Task: estimate the r²SCAN result for Sr2NbN3 (space group Cmc21).
Answer: mean atomic volume 18.8 Å3/atom

Task: estimate the GGA-PBE result for EuIn4 (space group C2/m).
Answer: maximum local moment m_max 6.87 μB, spontaneous magnetization 0.58 T, abs((N_↑ − N_↓)/(N_↑ + N_↓)) at EF 15 % and energy of the lowest non-ferromagnetic order relative to the ferromagnetic state 0.0 meV per magnetic atom

Task: estimate the r²SCAN result for K4Au7Sn2 (space group R-3m).
Answer: formation energy from the elements -0.36 eV per atom

Task: estimate the r²SCAN result for Li6NI2Cl (space group Fm-3m).
Answer: mean atomic volume 18.6 Å3/atom